Rb3La2YO6 [C2/m]
functional: DFT-r2SCAN
electron mass 8° off the [101] direction: 0.63 m_0
electron effective mass m_e* along the b direction: 0.69 m_0
electron mass 13° off the [10−1] direction: 0.74 m_0